Simulation summary

According to r²SCAN molecular dynamics, the recoil ejection of F from the surface of Si(100)-(2×1), with one H on each dimer atom, then modified (H replaced by F: 5.1 per nm²) (kick along the outward normal to the F atom, which has 1 F-Si bond to the surface and is outermost, 1.18 nm² cell at 0 K) (remark: this method missed its lab check on differences between elements' cohesive energies; from the kinematics of one elastic head-on hit from behind, so not a sputtering threshold) has a min. He ion impact energy for threshold recoil of 11.7 eV, a min. Ne ion impact energy for threshold recoil of 6.73 eV, a min. Ar ion impact energy for threshold recoil of 7.69 eV, a min. Kr ion impact energy for threshold recoil of 11.2 eV, a min. Xe ion impact energy for threshold recoil of 15.2 eV and a knock-on threshold (incident electron energy) of 55.2 keV.

According to optB88-vdW//rev-vdW-DF2, the elementary step C2H5* + * → CH3* + CH2* on Si-terminated TiSi2(111) in the C54 phase (remark: the same calculation in rev-vdW-DF2 missed its lab check) has a transition-state energy relative to the adsorbed reactant of 1.92 eV.

According to rev-vdW-DF2//r²SCAN+rVV10, SiH3Cl adsorbed on a-SiO2 with a surface OH coverage of 4.1 per nm² (1.45 nm² cell) (remark: not checked against measurements; one patch of a glass that a learned potential made; the slab has a lower form) has an adsorption energy for molecular (undissociated) adsorption, negative if favourable of -0.52 eV.

According to LAK on r²SCAN geometries, a Ga atom (bonded to 4 O at 1.81 to 1.94 Å) in InGaZnO4 quenched into the amorphous state at 270 K ps⁻¹ (defect-free, quenched sample 3) (remark: such values missed their lab check; a learned potential made the glass) has a ⁷¹Ga C_Q of 22.6 MHz.

According to RPBE, Ni at the Σ3 (111)[1-10] symmetric tilt grain boundary of bcc Mo (one solute atom per 0.69 nm²) (remark: only its sign in r2SCAN was checked against measurements) has a change in ideal work of separation per segregant atom, Rice-Wang thermodynamic model, segregant at its most favourable site on either fracture surface (negative if embrittling) of 0.17 eV.

According to r²SCAN ΔSCF on r²SCAN+rVV10 geometries, a surface Ti atom (bonded to 5 N, and to N of the adsorbate; 0.1 Å below the adsorbate-free surface's top heavy atom) beside intact adsorbed imidazole on clean TiN(100) surface (coverage 0.86 per nm²) (remark: its lab check passed, but had no case like this; the hole is probably overscreened in this small cell) has a Ti 2p3/2 core-level shift with respect to the substrate line of 0.16 eV and a Ti 2p3/2 final-state shift vs. the substrate line of -0.09 eV.

At the r²SCAN ΔSCF on r²SCAN+rVV10 geometries level, a surface Ru atom (bonded to 9 Ru, and to Mo of the adsorbate; 1.2 Å below the adsorbate-free surface's top heavy atom) beside reacted Mo(C6H6)2 (split into C6H6Mo (on O and Ru) and C6H6 (with no bond to the surface)) on O-precovered Ru(0001) (0.25 ML, hcp sites, 2×2) (coverage 0.99 per nm²) (remark: its lab check passed, but had no case like this; other products may be lower) shows an EB(Ru 3d5/2) (EF = 0, calibrated to one experimental line) of 279.66 eV, a Ru 3d5/2 core-level shift with respect to the substrate line of -0.34 eV, a Ru 3d5/2 BE shift from the substrate line (initial-state part only) of -0.29 eV and a Ru 3d5/2 final-state shift vs. the substrate line of -0.05 eV.

At the CCSD(T)//ωB97X-D3(BJ) level, the gas-phase dissociative electron attachment e⁻ + CoBr2 → CoBr⁻ + Br (remark: not checked against measurements; a ground state's spin is unsure) shows a 0 K thermochemical threshold energy of 2.19 eV.